Relaxed structures from a DFT study of one CO molecule in amorphous GeS2

They can include metastable forms, forms that only their symmetry keeps from distorting, and reference structures, such as a clean host or a free molecule. Many lattices were held, and may come from another functional. Learned potentials proposed many of the starting structures, and made any amorphous part.

A cell of the film with one added CO (1 C, 34 Ge, 1 O and 68 S atoms), relaxed in r2SCAN+rVV10:
104
Lattice="13.929 0.1517 0.3745 0.147 13.489 0.2666 0.3714 0.2651 14.7419" pbc="T T T"
S 8.286 0.491 0.335
Ge 8.756 6.316 0.504
Ge 6.314 1.291 0.733
S 11.992 2.114 0.976
S 3.092 2.798 1.046
S 1.346 10.857 0.957
S 10.098 7.786 1.523
S 4.704 5.811 1.766
Ge 2.677 6.735 1.835
S 13.161 8.401 2.174
S 8.34 5.002 2.273
S 1.013 0.713 2.647
Ge 0.911 9.454 2.625
S 1.307 5.218 2.721
Ge 12.746 1.049 2.789
S 11.8 12.606 2.798
S 5.979 1.854 2.874
S 11.887 5.016 2.868
Ge 10.024 6.207 3.102
S 2.813 8.451 3.248
Ge 13.389 6.548 3.38
S 7.236 8.873 3.375
S 10.69 9.803 4.25
S 4.89 11.716 4.177
S 8.168 12.465 4.269
S 6.021 7.559 4.386
Ge 6.192 13.523 4.379
S 3.041 2.973 4.483
S 0.411 10.608 4.486
Ge 6.862 10.702 4.595
Ge 12.222 11.369 4.592
Ge 1.316 1.592 4.675
S 11.938 1.805 4.757
S 9.632 6.72 5.238
S 13.433 2.989 5.503
S 13.314 7.191 5.512
Ge 11.316 8.144 5.575
S 5.783 1.04 6.102
S 5.359 4.741 6.074
S 2.099 13.299 6.13
Ge 3.346 3.851 6.498
S 11.656 12.417 6.506
Ge 6.228 8.082 6.585
S 7.232 10.047 6.709
Ge 3.778 0.524 6.936
S 1.885 5.502 6.869
S 4.106 8.561 7.166
S 11.272 8.624 7.747
S 9.68 3.899 7.759
S 7.453 6.797 7.971
Ge 11.633 10.789 8.012
S 3.17 2.332 8.127
Ge 6.051 5.08 8.158
Ge 3.094 6.877 8.175
S 4.484 12.125 8.226
S 8.461 0.416 8.943
S 13.768 10.838 8.969
Ge 8.57 2.611 9.216
S 6.425 3.167 9.241
S 12.028 0.765 9.304
S 12.79 4.432 9.322
S 1.486 7.907 9.363
S 4.385 5.66 9.509
Ge 10.621 4.606 9.664
S 10.214 10.992 9.675
Ge 13.786 12.852 9.681
Ge 3.174 11.771 9.982
S 10.016 6.661 10.256
S 1.614 13.428 10.302
Ge 10.327 13.104 10.411
S 1.723 4.535 10.483
Ge 2.576 9.43 10.592
S 9.745 3.074 11.044
S 4.571 8.617 11.014
Ge 13.512 4.586 11.433
C 7.022 6.368 11.439
O 7.247 5.269 11.637
S 7.5 10.099 11.68
S 4.484 12.297 11.73
S 3.772 2.213 12.149
Ge 5.356 10.299 12.24
S 12.874 2.615 12.313
S 13.066 6.575 12.348
Ge 10.847 6.781 12.332
Ge 2.676 4.131 12.429
S 1.377 9.991 12.415
S 10.513 13.148 12.555
S 10.639 8.907 12.939
S 4.232 5.587 13.01
Ge 8.224 12.906 13.437
Ge 8.521 9.408 13.565
S 10.06 5.242 13.738
S 1.083 4.342 13.991
S 1.396 0.566 14.088
Ge 3.459 1.482 14.219
Ge 14.018 2.527 14.233
Ge 2.637 9.672 14.252
S 6.775 3.551 14.433
S 7.383 7.654 14.396
S 4.853 10.021 14.391
S 2.157 7.549 14.615
Ge 4.849 4.536 14.89
S 8.679 11.084 14.931
S 5.234 13.57 15.034

A cell of the film with one added CO (1 C, 34 Ge, 1 O and 68 S atoms), relaxed in r2SCAN+rVV10:
104
Lattice="13.929 0.1517 0.3745 0.147 13.489 0.2666 0.3714 0.2651 14.7419" pbc="T T T"
S 8.292 0.506 0.317
Ge 8.776 6.359 0.491
Ge 6.32 1.309 0.713
S 1.331 10.866 0.901
S 12.009 2.16 0.96
S 3.111 2.826 1.01
S 10.125 7.823 1.507
S 4.715 5.83 1.722
Ge 2.684 6.749 1.795
S 13.178 8.419 2.159
S 8.361 5.041 2.257
S 1.04 0.759 2.623
Ge 0.93 9.479 2.59
S 1.323 5.244 2.717
Ge 12.773 1.094 2.77
S 11.83 12.649 2.777
S 5.998 1.892 2.85
S 11.902 5.047 2.869
Ge 10.043 6.247 3.089
S 2.842 8.48 3.188
S 7.245 8.917 3.329
Ge 13.406 6.578 3.377
S 4.899 11.767 4.132
S 10.716 9.85 4.23
S 8.183 12.502 4.233
S 6.037 7.595 4.34
S 0.447 10.64 4.45
Ge 6.212 13.564 4.356
S 3.091 2.999 4.454
Ge 6.867 10.745 4.547
Ge 12.258 11.408 4.567
Ge 1.352 1.638 4.65
S 11.975 1.848 4.743
S 9.641 6.77 5.22
S 13.47 3.036 5.484
S 13.325 7.234 5.506
Ge 11.327 8.19 5.559
S 5.81 1.058 6.093
S 5.412 4.761 6.07
S 2.12 13.34 6.106
Ge 3.387 3.888 6.467
Ge 6.222 8.139 6.534
S 11.704 12.464 6.48
S 7.222 10.102 6.664
S 1.903 5.533 6.783
Ge 3.795 0.564 6.918
S 4.092 8.618 7.093
S 11.279 8.674 7.73
S 9.659 3.945 7.752
S 7.447 6.889 7.942
Ge 11.629 10.841 7.993
S 3.196 2.378 8.101
Ge 3.072 6.934 8.094
Ge 6.054 5.173 8.158
S 4.492 12.175 8.232
S 8.419 0.499 8.952
S 13.74 10.887 8.997
Ge 8.551 2.69 9.239
S 12.005 0.821 9.261
S 12.797 4.463 9.293
S 1.458 7.956 9.283
S 6.433 3.337 9.366
S 4.343 5.735 9.453
Ge 10.631 4.657 9.639
S 10.162 11.064 9.611
Ge 13.764 12.912 9.679
Ge 3.152 11.813 9.966
S 10.035 6.709 10.229
S 1.601 13.485 10.284
Ge 10.306 13.165 10.379
S 1.726 4.575 10.455
Ge 2.545 9.46 10.541
S 9.752 3.151 11.049
S 4.547 8.656 10.95
O 6.97 6.554 11.16
Ge 13.515 4.621 11.407
S 7.477 10.096 11.652
S 4.448 12.314 11.732
C 7.174 5.663 11.84
S 3.763 2.225 12.116
Ge 5.332 10.314 12.208
S 12.882 2.649 12.292
S 13.078 6.611 12.321
Ge 10.859 6.825 12.307
Ge 2.683 4.153 12.397
S 1.351 9.987 12.375
S 10.518 13.189 12.52
S 10.637 8.95 12.911
S 4.259 5.596 12.962
Ge 8.23 12.945 13.408
Ge 8.517 9.438 13.542
S 10.076 5.289 13.718
S 1.098 4.375 13.965
S 1.397 0.595 14.074
Ge 3.466 1.501 14.193
Ge 14.03 2.562 14.21
Ge 2.621 9.669 14.208
S 6.797 3.554 14.394
S 7.391 7.696 14.411
S 4.838 10.006 14.354
S 2.147 7.545 14.576
Ge 4.878 4.55 14.846
S 8.679 11.121 14.896
S 5.237 13.587 15.016

A cell of the film with one added CO (1 C, 34 Ge, 1 O and 68 S atoms), relaxed in r2SCAN+rVV10:
104
Lattice="13.929 0.1517 0.3745 0.147 13.489 0.2666 0.3714 0.2651 14.7419" pbc="T T T"
S 8.402 0.606 0.525
Ge 8.685 6.328 0.454
Ge 6.386 1.345 0.804
S 12.044 2.085 0.928
S 3.125 2.806 1.033
S 1.113 10.833 0.955
S 10.134 7.735 1.407
S 4.681 5.838 1.77
Ge 2.637 6.733 1.829
S 8.31 5.02 2.236
S 13.125 8.315 2.193
S 1.005 0.672 2.669
Ge 0.818 9.432 2.652
Ge 12.745 1.033 2.77
S 1.324 5.197 2.767
S 11.775 12.604 2.782
S 5.926 1.859 2.933
S 11.884 4.958 2.852
Ge 10.039 6.19 3.017
S 2.768 8.483 3.205
S 7.168 8.845 3.208
Ge 13.377 6.483 3.412
S 5.961 7.548 4.248
S 10.667 9.791 4.207
S 4.866 11.685 4.155
S 8.141 12.439 4.195
Ge 6.172 13.489 4.381
S 2.986 2.921 4.528
S 0.336 10.579 4.517
Ge 6.85 10.653 4.479
Ge 12.16 11.378 4.592
Ge 1.279 1.527 4.71
S 11.9 1.783 4.724
S 9.63 6.718 5.142
S 13.394 2.927 5.528
S 13.283 7.155 5.535
Ge 11.296 8.142 5.544
S 5.782 0.958 6.134
S 5.329 4.604 6.096
S 2.09 13.242 6.17
Ge 6.312 7.976 6.443
Ge 3.305 3.797 6.54
S 11.569 12.415 6.502
S 7.309 9.951 6.552
S 1.915 5.504 6.936
Ge 3.77 0.481 6.973
S 4.246 8.529 7.16
S 7.593 6.515 7.607
S 11.195 8.627 7.717
S 9.719 3.709 7.776
Ge 11.6 10.783 8.006
Ge 6.076 5.002 8.144
S 3.157 2.286 8.172
Ge 3.186 6.887 8.182
S 4.486 12.114 8.317
S 13.771 10.837 8.887
S 8.402 0.336 9.11
S 11.995 0.747 9.28
Ge 8.571 2.532 9.297
S 12.842 4.397 9.311
S 1.568 7.946 9.342
S 6.466 3.225 9.426
O 7.727 8.996 9.353
S 4.524 5.763 9.546
Ge 10.671 4.485 9.65
Ge 13.756 12.834 9.645
S 10.267 10.967 9.739
Ge 3.135 11.798 10.046
S 9.934 6.506 10.179
C 7.468 8.274 10.197
S 1.547 13.426 10.313
S 1.761 4.64 10.502
Ge 10.355 13.074 10.487
Ge 2.578 9.457 10.645
S 9.821 2.985 11.081
S 4.574 8.7 11.172
Ge 13.543 4.593 11.431
S 4.348 12.38 11.841
S 7.405 10.534 12.022
S 3.786 2.244 12.124
S 12.992 2.58 12.278
Ge 10.725 6.739 12.261
Ge 2.725 4.179 12.431
S 12.958 6.545 12.356
S 1.293 9.97 12.421
Ge 5.238 10.421 12.433
S 10.637 13.089 12.624
S 10.535 8.893 12.809
S 4.33 5.598 12.991
S 9.867 5.228 13.648
Ge 8.378 12.976 13.634
Ge 8.525 9.5 13.694
S 1.113 4.362 13.983
S 1.484 0.562 14.104
Ge 3.538 1.498 14.202
Ge 14.101 2.515 14.219
Ge 2.496 9.669 14.298
S 7.326 7.74 14.38
S 6.818 3.591 14.473
S 2.117 7.514 14.597
S 4.686 10.097 14.551
Ge 4.878 4.559 14.896
S 5.347 13.615 15.011
S 8.899 11.121 15.096

A cell of the film (34 Ge and 68 S atoms), relaxed in r2SCAN+rVV10:
102
Lattice="13.929 0.1517 0.3745 0.147 13.489 0.2666 0.3714 0.2651 14.7419" pbc="T T T"
Ge 8.718 6.359 0.515
S 8.258 0.321 0.596
Ge 6.349 1.341 0.85
S 12.11 2.09 0.944
S 1.307 10.753 0.888
S 3.2 2.742 0.95
S 10.036 7.842 1.537
S 4.728 5.737 1.717
Ge 2.671 6.609 1.753
S 13.191 8.305 2.122
S 8.279 5.072 2.296
S 1.139 0.732 2.629
Ge 0.955 9.344 2.563
S 1.291 5.107 2.662
S 11.971 12.538 2.727
Ge 12.869 1.002 2.754
S 11.813 4.999 2.812
S 5.972 1.898 2.97
Ge 9.995 6.246 3.115
S 2.866 8.335 3.129
Ge 13.382 6.461 3.337
S 7.263 8.888 3.403
S 4.892 11.751 4.142
S 10.773 9.767 4.241
S 8.174 12.489 4.333
S 6.073 7.545 4.406
S 0.536 10.481 4.421
S 3.138 2.994 4.532
Ge 12.363 11.291 4.535
Ge 6.196 13.537 4.458
Ge 6.851 10.725 4.602
Ge 1.392 1.627 4.665
S 12.031 1.779 4.697
S 9.646 6.73 5.262
S 13.491 3.03 5.401
S 13.339 7.096 5.468
Ge 11.373 8.118 5.59
S 2.079 13.337 6.149
S 5.782 0.947 6.221
S 5.486 4.662 6.241
S 11.971 12.374 6.421
Ge 3.418 3.847 6.568
Ge 6.206 8.129 6.594
S 7.177 10.105 6.722
S 1.932 5.498 6.809
Ge 3.725 0.52 7.01
S 4.064 8.604 7.069
S 11.438 8.599 7.755
S 9.561 3.816 7.919
Ge 11.727 10.794 7.995
S 7.43 6.935 8.053
Ge 3.038 6.954 8.108
S 3.185 2.349 8.197
Ge 6.058 5.211 8.318
S 4.295 12.166 8.414
S 11.892 0.824 8.671
S 9.856 11.223 9.088
S 1.381 8.003 9.198
S 12.784 4.502 9.318
S 13.559 10.94 9.307
S 8.156 0.539 9.495
Ge 8.471 2.726 9.538
S 4.313 5.829 9.531
Ge 10.629 4.589 9.734
S 6.433 3.559 9.77
Ge 10.371 13.216 9.956
Ge 2.832 11.913 10.087
S 9.873 6.601 10.312
Ge 13.216 12.922 10.264
S 1.735 4.653 10.471
Ge 2.413 9.501 10.515
S 1.298 13.535 10.477
S 4.461 8.746 10.865
S 9.857 3.102 11.223
Ge 13.529 4.633 11.428
S 7.38 10.212 11.666
S 11.57 12.802 11.831
S 4.203 12.324 11.863
S 3.78 2.19 12.036
Ge 5.198 10.355 12.192
S 12.964 2.619 12.269
S 13.022 6.608 12.347
Ge 10.794 6.781 12.335
Ge 2.747 4.147 12.365
S 1.232 9.834 12.406
S 4.411 5.523 12.899
S 10.558 8.94 12.86
Ge 8.433 9.368 13.464
S 10.082 5.273 13.811
Ge 8.038 12.815 13.783
S 1.172 4.329 13.949
S 1.478 0.526 14.069
Ge 3.531 1.446 14.105
Ge 14.118 2.501 14.188
Ge 2.567 9.561 14.187
S 7.342 7.592 14.262
S 4.785 9.912 14.325
S 6.903 3.512 14.431
S 2.165 7.412 14.525
Ge 4.95 4.5 14.811
S 8.63 10.964 14.983
S 5.369 13.582 15.002

A cell of the film with one added CO (1 C, 34 Ge, 1 O and 68 S atoms), relaxed in r2SCAN+rVV10:
104
Lattice="14.9965 0.2922 0.1177 0.3114 13.8391 -0.1146 0.1406 -0.1104 13.7035" pbc="T T T"
S 11.958 0.348 0.234
S 3.347 3.667 0.421
Ge 11.658 5.243 0.375
S 12.542 10.413 0.462
Ge 1.755 1.668 0.552
S 1.537 10.004 0.628
S 6.221 5.575 0.785
S 8.559 1.932 0.931
S 9.645 5.515 1.236
S 3.22 13.864 1.16
Ge 12.359 12.387 1.408
Ge 14.959 4.856 1.467
Ge 10.387 0.911 1.714
S 0.084 2.376 1.807
Ge 4.839 4.345 2.022
S 4.996 8.906 2.073
Ge 9.316 3.575 2.247
S 12.98 5.504 2.173
Ge 6.025 6.992 2.538
S 14.306 12.626 2.495
S 1.471 5.66 2.576
S 10.477 12.733 2.554
S 6.092 12.265 2.731
S 5.178 2.275 2.764
S 14.213 8.84 2.862
S 8.401 9.302 2.88
S 11.076 2.523 3.1
Ge 6.373 10.15 3.312
S 4.608 5.728 3.739
S 7.91 7.474 3.678
S 7.995 4.328 3.86
Ge 0.324 7.03 3.932
Ge 14.236 10.859 3.852
Ge 6.685 2.623 4.377
S 7.86 0.751 4.57
Ge 6.585 13.053 4.772
S 0.996 11.101 4.949
S 12.3 11.058 4.906
S 12.116 7.229 5.201
S 2.016 7.657 5.243
S 13.888 6.299 5.475
S 6.051 10.034 5.535
S 4.686 13.68 5.766
S 7.541 11.399 5.926
S 1.313 1.349 6.241
Ge 12.351 9.248 6.202
S 5.866 3.341 6.324
Ge 1.047 9.349 6.307
S 9.438 3.062 6.589
S 12.848 2.586 6.686
S 10.363 9.787 7.077
S 2.749 4.528 7.228
Ge 7.51 2.619 7.647
S 9.342 6.308 7.645
S 14.144 9.222 7.57
S 2.593 10.178 7.656
Ge 14.548 1.576 7.757
Ge 11.028 2.276 7.924
Ge 2.24 2.465 7.943
Ge 5.102 0.04 7.996
S 14.416 13.265 8.037
S 7.288 0.475 8.181
S 10.485 0.205 8.446
O 13.624 5.666 8.548
Ge 9.8 8.283 8.594
S 4.643 7.227 8.846
S 5.338 11.968 9.031
S 3.918 1.556 9.117
Ge 3.055 5.671 9.112
Ge 2.944 8.638 9.227
S 0.469 2.438 9.302
Ge 12.656 13.469 9.448
S 7.335 3.783 9.544
Ge 9.178 5.024 9.458
S 1.354 7.085 9.452
S 7.865 8.885 9.477
S 11.085 3.779 9.659
C 13.827 5.602 9.666
S 11.541 8.07 9.939
S 12.403 11.449 10.216
Ge 14.809 11.219 10.283
S 12.913 1.362 10.792
S 3.322 4.19 10.765
S 8.677 12.301 10.75
S 3.09 10.001 10.979
Ge 6.427 12.464 10.987
Ge 8.233 10.176 11.272
S 8.969 5.864 11.513
Ge 10.874 2.207 11.652
Ge 10.476 7.495 11.782
S 14.865 8.933 11.914
S 1.827 1.321 12.13
S 6.208 10.504 12.101
S 5.395 0.376 12.154
S 15.049 12.535 12.287
Ge 2.034 8.741 12.473
Ge 3.522 13.217 12.477
Ge 2.568 5.105 12.666
S 9.505 9.214 12.815
S 0.377 4.895 12.851
S 3.495 7.095 12.931
S 12.454 3.384 12.975
S 12.196 7.083 13.092
Ge 14.749 10.688 13.389

A cell of the film with one added CO (1 C, 34 Ge, 1 O and 68 S atoms), relaxed in r2SCAN+rVV10:
104
Lattice="14.9965 0.2922 0.1177 0.3114 13.8391 -0.1146 0.1406 -0.1104 13.7035" pbc="T T T"
O 8.424 12.861 0.123
S 12.025 0.417 0.314
S 3.336 3.663 0.416
Ge 11.649 5.318 0.357
Ge 1.733 1.672 0.523
S 12.542 10.495 0.589
S 1.544 10.04 0.675
C 8.352 11.881 0.696
S 6.201 5.595 0.804
S 8.663 2.009 0.994
S 3.198 13.876 1.146
S 9.647 5.627 1.241
Ge 14.951 4.872 1.452
Ge 12.462 12.49 1.526
Ge 10.507 1.044 1.821
S 15.049 2.677 1.885
Ge 4.828 4.337 2.017
S 12.993 5.593 2.139
S 4.887 8.882 2.131
Ge 9.359 3.691 2.278
S 14.457 12.64 2.53
S 1.469 5.631 2.593
Ge 5.967 6.989 2.571
S 5.211 2.269 2.729
S 8.31 9.298 2.792
S 5.903 12.259 2.767
S 10.689 12.93 2.804
S 14.254 8.832 2.903
S 11.16 2.715 3.145
Ge 6.298 10.149 3.308
S 7.854 7.506 3.689
S 4.581 5.684 3.761
S 7.995 4.363 3.891
Ge 14.319 10.863 3.873
Ge 0.341 6.999 3.97
Ge 6.698 2.628 4.356
S 7.82 0.722 4.532
Ge 6.511 13.061 4.77
S 12.37 11.085 4.905
S 1.067 11.071 4.992
S 12.118 7.227 5.18
S 2.023 7.611 5.295
S 13.873 6.279 5.506
S 6.034 10.022 5.537
S 4.626 13.713 5.763
S 7.502 11.414 5.902
Ge 12.365 9.251 6.164
S 1.31 1.312 6.279
S 5.882 3.334 6.313
Ge 1.046 9.313 6.34
S 12.849 2.489 6.629
S 9.453 2.987 6.551
S 10.36 9.766 7.01
S 2.776 4.52 7.228
S 9.313 6.238 7.544
Ge 7.526 2.581 7.621
S 14.123 9.21 7.571
S 2.546 10.148 7.723
Ge 14.538 1.568 7.783
Ge 11.049 2.259 7.907
Ge 5.046 0.05 7.989
Ge 2.214 2.479 7.957
S 7.245 0.443 8.149
S 14.425 13.261 8.124
S 10.477 0.219 8.51
Ge 9.833 8.203 8.476
S 4.582 7.226 8.882
S 5.244 11.951 8.973
S 3.877 1.553 9.142
Ge 3.017 5.652 9.126
S 0.409 2.546 9.273
Ge 2.864 8.6 9.286
Ge 9.24 4.999 9.395
S 7.894 8.77 9.375
S 7.437 3.705 9.544
S 1.282 7.021 9.493
Ge 12.646 13.47 9.513
S 11.199 3.832 9.578
S 11.609 7.905 9.774
Ge 14.774 11.191 10.333
S 12.372 11.443 10.266
S 8.619 12.239 10.524
S 3.343 4.189 10.781
S 12.914 1.359 10.855
Ge 6.389 12.391 10.899
S 3.044 9.987 11.015
Ge 8.248 10.125 11.113
S 9.026 5.847 11.45
Ge 10.873 2.293 11.602
Ge 10.537 7.481 11.656
S 14.842 8.936 12.003
S 6.232 10.408 11.986
S 5.397 0.286 12.127
S 1.826 1.314 12.102
S 15.035 12.537 12.314
Ge 2.017 8.746 12.54
Ge 3.497 13.193 12.467
S 9.62 9.258 12.626
Ge 2.575 5.111 12.668
S 0.384 4.912 12.838
S 12.423 3.424 12.998
S 3.486 7.101 12.978
S 12.226 7.119 13.022
Ge 14.74 10.713 13.454

A cell of the film with one added CO (1 C, 34 Ge, 1 O and 68 S atoms), relaxed in r2SCAN+rVV10:
104
Lattice="14.9965 0.2922 0.1177 0.3114 13.8391 -0.1146 0.1406 -0.1104 13.7035" pbc="T T T"
S 12.027 0.354 0.263
Ge 11.648 5.268 0.353
S 3.287 3.655 0.456
S 12.564 10.418 0.537
Ge 1.65 1.641 0.579
S 1.544 10.025 0.63
S 6.149 5.676 0.812
S 8.63 1.864 0.994
S 9.601 5.495 1.147
S 3.06 13.823 1.233
Ge 14.923 4.879 1.48
Ge 12.448 12.41 1.458
Ge 10.496 0.934 1.772
S 14.99 2.69 1.94
Ge 4.835 4.325 1.992
Ge 9.35 3.58 2.23
S 12.95 5.574 2.161
S 4.811 8.883 2.267
S 14.437 12.635 2.469
S 5.263 2.234 2.628
S 1.455 5.628 2.61
Ge 5.913 6.987 2.627
S 10.612 12.785 2.662
S 8.269 9.293 2.847
S 5.981 12.249 2.79
S 14.285 8.848 2.896
S 11.153 2.61 3.096
Ge 6.268 10.141 3.39
S 7.834 7.474 3.701
S 8 4.31 3.824
S 4.571 5.611 3.784
Ge 14.356 10.886 3.846
Ge 0.35 7.014 3.98
Ge 6.707 2.578 4.294
S 7.861 0.704 4.559
Ge 6.557 13.046 4.804
S 1.125 11.093 4.941
S 12.427 11.145 4.896
S 12.134 7.315 5.177
S 2.05 7.613 5.287
S 13.863 6.325 5.515
S 6.049 10.039 5.623
S 4.676 13.692 5.812
S 7.549 11.411 5.948
S 5.844 3.298 6.216
Ge 12.423 9.328 6.169
S 1.32 1.333 6.278
Ge 1.108 9.347 6.308
S 9.453 3.042 6.515
S 12.848 2.527 6.629
S 10.459 9.888 7.061
S 2.832 4.504 7.252
S 9.453 6.365 7.509
Ge 7.503 2.655 7.557
S 14.192 9.261 7.555
S 2.628 10.151 7.687
Ge 14.539 1.592 7.773
Ge 11.027 2.272 7.878
Ge 5.093 0.066 8.039
Ge 2.225 2.475 7.971
S 14.428 13.28 8.09
S 7.27 0.551 8.242
S 10.471 0.213 8.44
Ge 9.93 8.309 8.502
S 4.63 7.209 8.921
S 5.334 11.955 9.009
Ge 3.052 5.643 9.148
S 3.847 1.511 9.183
S 0.411 2.555 9.275
S 7.302 4.008 9.317
Ge 9.241 5.092 9.323
Ge 2.905 8.595 9.255
S 1.315 7.024 9.445
S 7.983 8.901 9.368
Ge 12.631 13.475 9.457
S 11.126 3.819 9.573
S 11.672 7.973 9.834
S 12.368 11.447 10.21
Ge 14.773 11.199 10.282
S 12.889 1.366 10.804
S 3.318 4.17 10.807
S 8.594 12.332 10.81
S 3.046 9.989 10.984
Ge 6.338 12.346 11.023
Ge 8.275 10.159 11.195
S 9.01 5.905 11.392
Ge 10.866 2.277 11.623
Ge 10.552 7.499 11.677
S 14.857 8.914 11.941
C 7.225 2.441 12.018
S 6.208 10.298 11.978
S 1.745 1.281 12.163
S 5.234 0.145 12.31
S 15.001 12.522 12.281
O 6.602 3.245 12.538
Ge 2.026 8.73 12.497
Ge 3.322 13.093 12.566
Ge 2.564 5.101 12.695
S 9.64 9.26 12.687
S 0.369 4.917 12.866
S 12.459 3.404 12.967
S 3.491 7.093 12.961
S 12.219 7.09 13.055
Ge 14.745 10.678 13.399

A cell of the film with one added CO (1 C, 34 Ge, 1 O and 68 S atoms), relaxed in r2SCAN+rVV10:
104
Lattice="14.9965 0.2922 0.1177 0.3114 13.8391 -0.1146 0.1406 -0.1104 13.7035" pbc="T T T"
S 12.007 0.38 0.228
Ge 11.647 5.302 0.337
S 3.334 3.668 0.439
S 12.548 10.451 0.5
Ge 1.735 1.695 0.577
S 1.548 10.04 0.657
S 6.197 5.614 0.781
S 8.618 1.976 0.91
S 9.636 5.575 1.199
S 2.858 0.067 1.38
Ge 14.943 4.939 1.385
Ge 12.398 12.439 1.425
Ge 10.447 0.972 1.706
S 15.033 2.759 1.887
Ge 4.865 4.323 2.009
S 12.976 5.59 2.119
S 4.891 8.894 2.138
Ge 9.352 3.631 2.222
S 1.441 5.901 2.353
S 14.346 12.677 2.509
S 5.338 2.252 2.647
Ge 5.968 6.995 2.556
S 10.526 12.81 2.575
S 6.013 12.271 2.747
S 8.318 9.319 2.837
S 14.177 8.909 2.889
S 11.131 2.605 3.07
Ge 6.298 10.156 3.326
S 4.597 5.672 3.747
S 7.866 7.493 3.664
S 8.045 4.345 3.862
Ge 0.298 7.063 3.899
Ge 14.246 10.922 3.874
O 2.555 3.227 4.224
Ge 6.747 2.617 4.336
S 7.876 0.717 4.549
C 1.521 3.627 4.493
Ge 6.56 13.061 4.775
S 12.311 11.131 4.928
S 1.016 11.107 4.977
S 12.092 7.257 5.143
S 1.992 7.634 5.229
S 13.848 6.296 5.423
S 6.018 10.038 5.552
S 4.675 13.698 5.789
S 7.515 11.4 5.92
Ge 12.342 9.273 6.153
S 5.914 3.318 6.287
Ge 1.026 9.329 6.302
S 1.369 1.121 6.463
S 9.494 3.005 6.55
S 12.918 2.451 6.694
S 10.349 9.787 7.025
S 2.811 4.455 7.278
S 14.114 9.199 7.542
Ge 7.558 2.574 7.605
S 9.275 6.29 7.564
S 2.535 10.135 7.697
Ge 14.561 1.509 7.908
Ge 11.075 2.267 7.921
Ge 5.412 13.871 7.905
Ge 2.26 2.418 8.053
S 7.294 0.439 8.163
S 14.398 13.203 8.207
S 10.461 0.232 8.511
Ge 9.811 8.247 8.509
S 4.585 7.219 8.86
S 5.311 11.955 9.042
Ge 3.043 5.631 9.144
S 3.975 1.555 9.195
Ge 2.855 8.582 9.26
S 0.45 2.514 9.364
Ge 9.231 5.02 9.392
S 7.891 8.869 9.417
S 7.443 3.706 9.524
S 1.292 6.986 9.481
S 11.205 3.87 9.569
Ge 12.59 13.45 9.55
S 11.584 7.936 9.801
Ge 14.722 11.175 10.285
S 12.309 11.428 10.299
S 8.638 12.307 10.742
S 12.888 1.363 10.84
S 3.403 4.182 10.804
S 3.041 9.977 10.983
Ge 6.39 12.418 11.012
Ge 8.246 10.164 11.208
S 8.997 5.862 11.446
Ge 10.863 2.335 11.586
Ge 10.513 7.488 11.679
S 14.871 8.873 12.001
S 6.215 10.415 12.054
S 5.374 0.293 12.249
S 1.829 1.264 12.167
S 15.042 12.504 12.257
Ge 2.035 8.736 12.526
Ge 3.496 13.16 12.601
Ge 2.592 5.11 12.664
S 9.601 9.241 12.698
S 0.399 4.866 12.758
S 3.514 7.099 12.947
S 12.438 3.415 12.98
S 12.223 7.102 13.006
Ge 14.753 10.678 13.403

A cell of the film with one added CO (1 C, 34 Ge, 1 O and 68 S atoms), relaxed in r2SCAN+rVV10:
104
Lattice="14.9965 0.2922 0.1177 0.3114 13.8391 -0.1146 0.1406 -0.1104 13.7035" pbc="T T T"
S 11.956 0.406 0.258
Ge 11.677 5.314 0.432
S 3.385 3.68 0.469
S 12.619 10.49 0.511
Ge 1.801 1.684 0.582
S 1.621 10.216 0.646
S 8.558 1.998 0.949
S 6.254 5.569 0.906
S 3.282 13.885 1.171
S 9.658 5.588 1.284
Ge 12.384 12.462 1.447
Ge 14.963 4.822 1.536
Ge 10.382 0.968 1.734
S 0.11 2.337 1.844
Ge 4.823 4.381 2.12
S 5.033 8.946 2.146
S 12.994 5.502 2.239
Ge 9.314 3.635 2.276
S 14.334 12.689 2.538
Ge 6.047 7.026 2.624
S 10.488 12.79 2.58
S 1.445 5.57 2.734
S 6.117 12.309 2.793
S 5.145 2.321 2.896
S 14.296 8.844 2.864
S 8.433 9.332 2.939
S 11.071 2.575 3.124
Ge 6.412 10.196 3.378
S 4.597 5.79 3.819
S 7.936 7.515 3.759
Ge 14.265 10.878 3.843
S 8.009 4.377 3.912
Ge 0.314 7.026 4.017
Ge 6.698 2.683 4.46
S 7.875 0.81 4.624
Ge 6.603 13.109 4.831
S 12.305 11.088 4.858
S 0.999 11.123 4.977
S 12.076 7.293 5.184
S 1.991 7.662 5.351
S 13.823 6.347 5.556
S 6.09 10.084 5.601
S 4.708 13.742 5.828
S 7.568 11.463 5.987
Ge 12.324 9.307 6.185
S 1.349 1.239 6.341
S 5.93 3.422 6.424
Ge 1.005 9.386 6.35
S 12.904 2.488 6.645
S 9.501 3.11 6.601
S 10.381 9.875 7.124
S 2.723 4.49 7.232
S 14.084 9.279 7.579
Ge 7.595 2.672 7.704
S 9.358 6.392 7.663
Ge 14.564 1.542 7.825
S 2.432 10.245 7.802
Ge 11.098 2.333 7.926
Ge 2.235 2.448 7.999
Ge 5.123 0.1 8.06
S 7.311 0.532 8.235
S 14.383 13.247 8.169
S 10.471 0.309 8.534
S 4.471 7.26 8.581
Ge 9.891 8.339 8.629
Ge 2.987 5.673 9.094
S 5.387 12.023 9.088
S 3.917 1.59 9.197
S 0.435 2.502 9.324
Ge 2.825 8.607 9.254
Ge 9.341 5.089 9.463
S 7.967 8.935 9.544
S 7.541 3.792 9.632
S 11.298 3.913 9.584
S 1.261 7.024 9.553
Ge 12.607 13.524 9.559
S 11.678 8.03 9.912
Ge 14.739 11.266 10.295
S 12.334 11.501 10.311
S 3.414 4.306 10.822
S 8.751 12.384 10.761
S 12.922 1.406 10.879
Ge 6.504 12.547 11.023
S 3.23 9.847 11.051
Ge 8.332 10.263 11.313
O 5.896 6.755 11.412
Ge 10.897 2.396 11.602
S 9.2 5.855 11.557
Ge 10.623 7.564 11.797
S 14.918 8.957 12.044
C 6.473 7.428 12.124
S 5.459 0.462 12.175
S 1.886 1.368 12.156
S 6.315 10.606 12.169
S 15.065 12.614 12.25
Ge 3.595 13.27 12.479
Ge 2.066 8.765 12.603
Ge 2.569 5.121 12.738
S 9.681 9.319 12.797
S 0.387 4.815 12.905
S 12.457 3.452 13.026
S 12.282 7.158 13.185
S 3.297 7.084 13.432
Ge 14.812 10.793 13.411
